Calculated properties

## bare m-HfO2(-111) surface, surface Hf atom (bonded to 6 O, and to F of the adsorbate; 1.3 Å below the adsorbate-free surface's top heavy atom) beside reacted SiMe3F (split into C3H9Si (on O) and F (on Hf)), coverage 0.76 × 10¹⁴ cm⁻²
PBEsol ΔSCF on r2SCAN+rVV10 geometries results
remark: its lab check passed, but had no case like this; other products may be lower; less sure for a transition metal in a compound
Hf 4f7/2 binding energy shift relative to the substrate peak: 0.08 eV